Simulation summary

tetragonal TiRb2Cl4Br2 (space group I4/mmm), (100) facet, 14.3 Å film; HISS; calculated smallest direct gap 3.721 eV
BaV2O6 (space group C2/m), (010) surface, 5.6 Å film; HISS; calculated smallest direct gap 5.423 eV
MgB4 (space group Pnma); TPSS; calculated smallest direct gap 0.726 eV
MgZn2Te3 (space group Cc), (010) surface, 6.6 Å film; HSE06 hybrid DFT; calculated smallest direct gap 2.864 eV